Simulation summary

As measured, V3PN (Cmcm) has a band gap of 0 eV (filled Re3B type, a metal, no gap). We ran DFT (r2SCAN) on V3PN (Cmcm) and found that its computed band-gap energy is 0.00 eV.

When orthorhombic CuInSeS (I2₁2₁2₁) is calculated with hybrid DFT (HSE06), the heat of formation is -0.61 eV per atom.

When Cr2B (phase not stated) is measured, the work function is 2.58 eV (298 K). When the tetragonal dichromium boride (312) surface (I4/mcm) (treated as non-magnetic) is calculated with DFT (r2SCAN), the work function Φ is 4.59 eV.

We ran DFT (r2SCAN) on tetragonal MnFe₇ (I4/mmm) and found that its volume per atom is 12.2 Å³ per atom.

We ran DFT (r2SCAN) on the tetragonal DyTi₂Ga₄ (101) surface (I4/mmm) and found that its γ_surf is 1.39 J/m2.

We ran AFQMC on the volume (with the RPA's size correction) on Si2BP (I-42d) and found that its B0 (AFQMC) is 127.6 GPa, its V_AFQMC is 15.17 Å³ per atom and its ΔV/V (AFQMC − DFT) is 0.3 %.

We ran DFT (r2SCAN) on magnesium scandium sulfide thiospinel and found that its density is 2.66 g/cm^3, its energy above the convex hull of competing phases is -14 meV atom⁻¹ and its cohesive energy per atom is 5.15 eV per atom.

We ran DFT (r2SCAN) on Fe3NiSi (R3m) and found that its shear modulus is 98 GPa and its elastic modulus is 255 GPa.